Computed values

| Formula | Method | Remark | Nearest-neighbour distance to Al at the foot of the step [Å] | Hirshfeld spin moment, absolute value, at the step's foot [μB] |
|---|---|---|---|---|
| Ir monomer at an A step (square microfacet) on Al(111) | r2SCAN+rVV10 | the adatom is metastable, as it's lower once it enters or rearranges the surface | 2.35 | 0.00 |